First-principles data

## hexagonal hafnium scandium nitride Hf2ScN (space group P6_3/mmc, no. 194)
PET-OMAD-S (machine-learned potential) results
remark: without LO-TO splitting
highest zone-center phonon frequency: 502 cm⁻¹

## hexagonal Ti2CSb (space group P6_3/mmc, no. 194)
DFT (r2SCAN) results
remark: without LO-TO splitting
highest zone-center phonon frequency: 586 cm⁻¹

## V2NiSi2 (space group Immm), on the lattice of Nb2NiSi2
hybrid DFT (HSE06) results
remark: without LO-TO splitting
highest zone-center phonon frequency: 473 cm⁻¹

## SnWMoS6 (space group Cm)
r²SCAN+D3(BJ) results
remark: without LO-TO splitting
highest zone-center phonon frequency: 432 cm⁻¹

## rhombohedral thallium yttrium telluride TlYTe2 (space group R3m, no. 160)
BLYP results
remark: without LO-TO splitting
highest zone-center phonon frequency: 156 cm⁻¹

## tetragonal barium copper indium silicide BaCuInSi2 (space group I-4m2, no. 119), on the lattice of BaCuAlSi2
DFT (r2SCAN) results
remark: without LO-TO splitting
highest zone-center phonon frequency: 424 cm⁻¹

## Pb4SSe2Te (space group P2/m)
DFT (PBEsol) results
remark: without LO-TO splitting
highest zone-center phonon frequency: 164 cm⁻¹

## TiCo2Ge (space group Fm-3m), on the lattice of TiCo2Si
MACE-MPA-0 (machine-learned potential) results
remark: without LO-TO splitting
highest zone-center phonon frequency: 275 cm⁻¹

## tetragonal In5As4Sb (space group I-4m2, no. 119)
DFT (r2SCAN) results
remark: without LO-TO splitting
highest zone-center phonon frequency: 221 cm⁻¹

## rhombohedral cadmium zinc telluride CdZn4Te5 (space group R3m, no. 160)
PET-OMAD-S (machine-learned potential) results
remark: without LO-TO splitting
highest zone-center phonon frequency: 198 cm⁻¹

## monoclinic In-Sn compound In5Sn (space group C2/m, no. 12)
DFT (r2SCAN) results
remark: without LO-TO splitting
highest zone-center phonon frequency: 113 cm⁻¹

## tetragonal Ga4BAs5 (space group I-4m2, no. 119), +2% uniaxial strain along [100], other dimensions held
DFT (PBEsol) results
remark: without LO-TO splitting
highest zone-center phonon frequency: 556 cm⁻¹